With PET-MAD-S 1.6+D3(BJ) (machine-learned potential), we obtain for Be2Zn2Te3Se (Pm) a bulk modulus of 56 GPa.
With PBEsol, we obtain for Na2MgIrO4 (P2/m) a bulk modulus of 112 GPa.
Calculations on a (100)-oriented surface of tetragonal GdOs2Si2 (#139) (t_film = 4.1 Å) with PBEsol yield a mean distance to the nearest neighbour of 2.513 Å, a distance between the film's outermost nuclei of 2.811 Å and a shortest distance between two atoms of 2.447 Å.
With HSE06, we obtain for trigonal Ca2PdPtO6 (#149) a density of 5.816 g/cm³, a mean distance to the nearest neighbour of 2.078 Å, a lattice constant a of 5.419 Å, a lattice constant c of 5.363 Å, a mean distance from Pd to its 6 nearest neighbours of 1.998 Å and a mean distance from Pt to its 6 nearest neighbours of 2.010 Å.
Calculations on a (100)-oriented surface of tetragonal vanadium(IV) oxide (#87) (t_film = 10.0 Å) with r²SCAN yield a mean distance to the nearest neighbour of 1.824 Å, a distance between the film's outermost nuclei of 9.410 Å and a shortest distance between two atoms of 1.725 Å.
With mBEEF, we obtain for Ni_{Ag} (12-fold site) in tetragonal Ag3Cu4 (#139) (substitution level 1/15) (remark: doubtful: it includes the strain energy of another functional's geometry) a substitution energy of 0.8 eV.
Calculations on Pd_{Zr}⁰ in cubic MgZrPtPd (#216) (supercell of 32 atoms) with HSE06 yield a density of states within about 0.4 eV of the Fermi level of 0.466 states/eV per atom.
Calculations on the (11-20) surface of In4AlN3P2 (R3m) (3.7 Å film) with HSE06 yield a calculated band gap of 2.4 eV.
With r²SCAN, we obtain for rhombohedral Ca4PdAu2Ag (#166) a volume of 23 Å³/atom.
Calculations on W_{Si} (4-fold site) in benitoite-type BaSi4O9 (substitution level 1/8) with DD-RSH-CAM yield a calculated gap between filled and empty levels of 5.167 eV, a net spin moment of the cell of 2 μB and a largest spin moment on one atom of 1.022 μB.
With LDA, we obtain for V_{Ge}⁰ in monoclinic AgGeAsO5 (#15) (32-atom cell, μi = μi(pure element)) (remark: doubtful: it includes the strain energy of another functional's geometry) a formation energy of 7.4 eV.
Calculations on a (010)-oriented surface of orthorhombic strontium diiodide (#61) (t_film = 15.2 Å) with PBEsol yield a calculated band gap of 3.7 eV.
With PBEsol, we obtain for a thin (110)-oriented layer of Rh5CoAl4 (ca. 8 Å thick, outermost aluminum exchanged for gallium) a calculated band gap of 0.0 eV.
Calculations on trigonal Y2GeCl2 (#164) with LDA yield a density of states within about 0.2 eV of the Fermi level of 0.120 states/eV per atom.
Calculations on trigonal PdNiCuIn2 (#156) with HSE06 yield a calculated band gap of 0.0 eV.
With PBEsol, we obtain for a (001)-oriented surface of orthorhombic Co3Si (#63) (t_film = 10.9 Å) a work function of 5.0 eV.
With PBEsol, we obtain for tetragonal Ti2RhSi2 (#127) a volume of 14 Å³/atom.
With r2SCAN+SOC, we obtain for V_{S}⁰ in trigonal La3Te2S (#164) (supercell of 24 atoms) a density of states within about 0.4 eV of the Fermi level of 0.657 states/eV per atom.
With r2SCAN+SOC, we obtain for Mg2Pt5Au (Pbam) a density of states within about 0.4 eV of the Fermi level of 0.721 states/eV per atom.
Calculations on a thin (100)-oriented layer of Na3H2I (roughly 9 angstroms thick, using the ordered phase's crystallographic axes) with PBEsol+D3(BJ) yield an electron affinity of 1.2 eV.
With HSE06, we obtain for trigonal Hf3ZrBi2As2 (#156) (remark: doubtful: it includes the strain energy of another functional's geometry) a formation energy of -0.8 eV/atom.
With r²SCAN, we obtain for V_{In}⁰ in tetragonal YZnIn2 (#123) (32-atom cell, μi = μi(pure element)) a formation energy of 1.6 eV.
Calculations on a (100)-oriented surface of monoclinic CuInGa3 (#11) (t_film = 11.9 Å) with SevenNet-0 (machine-learned potential) yield a surface energy of 0.4 J/m2.
Calculations on a (100)-oriented surface of monoclinic Nb5In2 (#12) (t_film = 14.9 Å) with HSE06 (remark: doubtful: it includes the strain energy of another functional's geometry) yield a surface energy of 2.1 J/m2.
With HISS, we obtain for a nanosheet of rhombohedral WSTe (#160) (2-layer-thick film) a calculated smallest direct gap of 2.174 eV and a hole mass (harmonic mean over directions) of 0.563 m_e.
Calculations on V4AuAlC2 (P-6m2) with r2SCAN+SOC yield a density of states within about 0.2 eV of the Fermi level of 0.489 states/eV per atom.
Calculations on a neutral Te interstitial in GeSb2Te4 (Pbam) (28-atom cell, from the pure elements) with optB88-vdW (remark: doubtful: it includes the strain energy of another functional's geometry) yield a formation energy of 0.5 eV.
With r²SCAN, we obtain for a (100)-oriented surface of PbFCl-type terbium oxide chloride (t_film = 3.9 Å) an ionization energy of 5.1 eV.
Calculations on tetragonal copper(II) oxide (#131) with rMS-RPBEl yield a density of states within about 0.4 eV of the Fermi level of 0.562 states/eV per atom.
Calculations on Pb_{In} in cubic CaYAgIn (#216) (substitution level 1/8) with PET-OMAD-S (machine-learned potential) yield a substitution energy of -0.4 eV.
Calculations on a (100)-oriented surface of orthorhombic In3Ga2PSb4 (#44) (t_film = 8.8 Å) with r²SCAN yield a mean distance to the nearest neighbour of 2.648 Å, a distance between the film's outermost nuclei of 8.172 Å and a shortest distance between two atoms of 2.336 Å.
Calculations on monoclinic Fe4Pt2Pd3 (#12) with PBEsol yield a volume of 13 Å³/atom.